Calculated properties

Formula & Case & Theory & Remark & Result \\
\hline
Ga–As bond cleavage in Ga(OH)₂(H₂O)-AsH₂ (a cluster model of GaAs) by H₃PO₄ in aqueous solution & 2 further explicit waters, etchant at 1 mol/L, a path on which the metal first binds the new group & LC-ωPBE-D3(BJ)/SMD//B3LYP-D4 & this method missed its lab check; in ωB97M-V/SMD it lies below a neighboring minimum, so is no barrier from that side; includes the metal's uptake of water; the metal may hold too few waters & ΔG‡ for Ga-As bond cleavage via TS3 measured from the separated reactants at 25 °C -15.0 kJ mol⁻¹ \\
the aqueous cleavage of the Si-N bond of SiF3-NHSiH3 (a cluster model of silicon nitride) by water (helped by HF) & 3 further explicit waters, etchant at 1 mol/L, associative path & LC-ωPBE-D3(BJ)/SMD//B3LYP-D4 & this method missed its lab check; no saddle was found, so a constrained structure stands in for it & ΔG‡ for Si-N bond cleavage via TS3 measured from the separated reactants at 25 °C 6.4 kJ mol⁻¹ \\
breaking of the Si–C bond in Si(OH)₃-CH₂SiH₃ (model cluster for SiC or SiCO) by aqueous HF & 3 further explicit waters, etchant at 1 mol/L, dissociative path & PBE0-D3(BJ)/SMD//B3LYP-D4 & this method missed its lab check; no saddle was found, so a constrained structure stands in for it & G_rel of TS3 (forming Si···F bond, 3 H transfers, zero at separated reactants, 25 °C) 140.0 kJ mol⁻¹ \\
hydrolytic Si–N scission by liquid H2O in a Si(NH₂)(OH)₂-NHSiH₃ cluster representing silicon nitride & 3 further explicit waters, in pure water, associative path & ωB97M-V/C-PCM//B3LYP-D4 & this method missed its lab check; in ωB97M-V/SMD it lies below a neighboring minimum, so is no barrier from that side & ΔG(TS3, H transfer) vs. separated reactants at 25 °C 36.1 kJ mol⁻¹; ΔG(TS4) vs. separated reactants (Si–N cleavage, 25 °C) 24.0 kJ mol⁻¹ \\
Ge–O bond cleavage in Ge(OH)₂F-OSiH₃ (a cluster model of SiGe oxide) by HF in aqueous solution & 3 further explicit waters, etchant at 1 mol/L, associative path & r²SCAN-D4/SMD//B3LYP-D4 & this method missed its lab check; in ωB97M-V/SMD it lies below a neighboring minimum, so is no barrier from that side & ΔG(TS3, 2 H transfers) vs. separated reactants at 25 °C 8.5 kJ mol⁻¹; relative Gibbs energy of TS4 (hydrogen transfer, 25 °C, separated reactants taken as zero) 8.9 kJ mol⁻¹ \\
Ga–P bond cleavage in GaCl₂(H₂O)-PH₂ (a cluster model of GaP) by HBr in aqueous solution & 3 further explicit waters, etchant at 1 mol/L, its parts already together, a path on which the metal first binds the new group & ωB97M-V/SMD//B3LYP-D4 & this method missed its lab check; in ωB97M-V/SMD it lies below a neighboring minimum, so is no barrier from that side; includes the metal's uptake of water; the metal may hold too few waters & ΔG‡ for Ga-P bond cleavage via TS3 measured from the separated reactants at 25 °C -15.3 kJ mol⁻¹ \\
the aqueous cleavage of the W-O bond of WO2(OH)-OWO2OH (a cluster model of WO3) by two HF & 3 further explicit waters, etchant at 1 mol/L, its parts already together, a path on which the metal first binds the new group & LC-ωPBE-D3(BJ)/SMD//B3LYP-D4 & this method missed its lab check; no saddle was found, so a constrained structure stands in for it; includes the metal's uptake of water; the metal may hold too few waters; forms with a further bridge, which can be much lower, were left out & ΔG‡ for W-O bond cleavage via TS3 measured from the separated reactants at 25 °C 3.3 kJ mol⁻¹ \\
Ge–O bond cleavage in GeF₃-OSiH₃ (a cluster model of SiGe oxide) by H₃PO₄ in aqueous solution & 3 further explicit waters, etchant at 1 mol/L, associative path & ωB97M-V/SMD//B3LYP-D4 & this method missed its lab check; in ωB97M-V/SMD it lies below a neighboring minimum, so is no barrier from that side & ΔG(TS3, H transfer) vs. separated reactants at 25 °C -43.9 kJ mol⁻¹ \\
Ge–N bond cleavage in Ge(OH)₃-NHGe(OH)₃ (a cluster model of the oxidized germanium nitride surface) by F⁻ in aqueous solution & 3 further explicit waters, etchant at 1 mol/L, associative path & ωB97M-V/C-PCM//B3LYP-D4 & this method missed its lab check; in ωB97M-V/SMD it lies below a neighboring minimum, so is no barrier from that side & ΔG(TS3, H transfer) vs. separated reactants at 25 °C 16.7 kJ mol⁻¹ \\
neutral Ge–O bond hydrolysis in GeCl₃–OGeH₃ (GeO₂ cluster model) in water & 3 further explicit waters, in pure water, associative path & ωB97M-V/C-PCM//B3LYP-D4 & this method missed its lab check; in ωB97M-V/SMD it lies below a neighboring minimum, so is no barrier from that side & ΔG(TS3, H transfer) vs. separated reactants at 25 °C 23.7 kJ mol⁻¹ \\
aqueous cleavage of the Si-H bond of Si-H on the dimer of a nine-atom cage cut from Si(100) and capped with H (a cluster model of silicon) by OH⁻ & 3 further explicit waters, etchant at 1 mol/L, associative path & PBE0-D3(BJ)/SMD//B3LYP-D4 & this method missed its lab check; in ωB97M-V/SMD it lies below a neighboring minimum, so is no barrier from that side & ΔG(TS3, H transfer) vs. separated reactants at 25 °C 53.5 kJ mol⁻¹ \\
Si–Ge bond cleavage in Si(GeH₃)(OH)₂-GeH₃ (a cluster model of SiGe) by H₃PO₄ in aqueous solution & 3 further explicit waters, etchant at 1 mol/L, associative path & ωB97M-V/C-PCM//B3LYP-D4 & this method missed its lab check; in ωB97M-V/SMD it lies below a neighboring minimum, so is no barrier from that side & ΔG(TS3, H transfer) vs. separated reactants at 25 °C 60.4 kJ mol⁻¹ \\